When TaH2 (tantalum dihydride) in Fm-3m is calculated with linear response in r2SCAN, the electron-phonon coupling λ is 0.87.